* CoCl + F channel of gas-phase CoFCl dissociation: PBE0-D3(BJ)//ωB97X-D3(BJ) (remark: not checked against measurements) 0 K bond dissociation energy 5.02 eV
* gas-phase electron-impact dissociative ionization e + (COF)2 → FCO⁺ + FCO + 2e, parent molecule: oxalyl fluoride: PBE0-D3(BJ)//ωB97X-D3(BJ) 0 K thermochemical limit for the reaction 13.04 eV